Computed values

rhombohedral SnS2 (R-3m, #166) / r2SCAN+rVV10 / E_exf per unit area 15.4 meV Å⁻² / E_exf per atom 60 meV/atom / exfoliation energy from a more stable stacking 16.0 meV Å⁻²
orthorhombic TiSe5 (Cmcm, #63), single Se ↔ Ti site swap, charge: 0 / r2SCAN+rVV10 / site-exchange energy for two neighboring atoms 2.49 eV
monoclinic Ga4SiO8 (C2/m, #12), Mn_Ga, Wyckoff site 4i, x = 0.46, y = 0, z = 0.28 / r2SCAN with HSE06 band edges (remark: further charges may be stable) / luminescence band width at room temperature for capture of an electron by the defect with charge +1 0.80 eV
rhombohedral Ca10Al6Ge9 (R-3m, #166), neutral V_Ca, Wyckoff site 18h, x = 0.1, y = 0.9, z = 0.25, calcium-rich growth / DFT (r2SCAN) / E_f 1.92 eV
alpha-quartz SiO2 (P3221), C on O's site next to interstitial Li / PBE0 / complex binding energy (energy released on pairing) for (C_O–Li_i)^0 from C_O^- + Li_i^+ 1.70 eV / complex binding energy (energy released on pairing) for (C_O–Li_i)^- from C_O^2- + Li_i^+ 3.05 eV
trigonal MgGeTeO6 (P-31c, #163), Tb_Mg / r2SCAN with HSE06 band edges (remark: further charges may be stable) / number of unpaired non-4f electrons (q = +1) 0.00 / number of unpaired non-4f electrons (q = 0) 1
trigonal YbI2 (P-3m1, #164) / hybrid DFT (HSE06) / calculated monolayer band gap 3.17 eV
orthorhombic Si2Se (Cmcm, #63), Sb_Se / r2SCAN+rVV10 with HSE06 band edges (remark: further charges may be stable) / no. of unpaired e⁻ (charge 0) 1
BaHfF6 (Cmme), self-trapped hole / DFT (r2SCAN) / polaron binding energy 2.17 eV / level position above the VBM 5.19 eV / lattice distortion energy 3.02 eV
GaN, C_Ga–F_i complex / DFT (r2SCAN) (remark: C_Ga–F_i(+2) can rearrange into a lower defect; C_Ga–F_i can rearrange into a lower defect; F_i can rearrange into a lower defect) / complex binding energy (energy released on pairing) for (C_Ga–F_i)^2+ from C_Ga^+ + F_i^+ 1.13 eV
monoclinic YSbSe3 (P21/m, #11), Sb_i / r2SCAN+rVV10 with HSE06 band edges (remark: further charges may be stable) / (3+/0) defect level above the top of the valence band 0.67 eV / (3+/0) defect level below the bottom of the conduction band 0.67 eV / (0/-) defect level above the top of the valence band 0.89 eV / (0/-) defect level below the bottom of the conduction band 0.44 eV
Ge, C_Ge–S_Ge complex / DFT (r2SCAN) / (+/0) defect level above the top of the valence band 0.10 eV
tetragonal Ni2CuZn3 (P4/mmm, #123), (001) face, Zn termination above Ni, Zn and Ni / DFT (r2SCAN) / E_vac − E_F 3.89 eV
YIn3S6 (P21/m) / r2SCAN with HSE06 band edges / n-type doping limit below the CBM 0.01 eV
Sr2DyNbO6 (P21/c), La on Sr's site, in the growth that favours it most / r2SCAN with HSE06 band edges (remark: further charges may be stable) / E_form (E_F at midgap) -1.63 eV
tetragonal Be2GeSiAs4 (I-4, #82) / DFT (r2SCAN) / convex hull distance ΔE_hull 0.0 meV/atom / crystal binding energy relative to isolated atoms 3.72 eV atom⁻¹ / mass per unit volume 4.49 g cm⁻³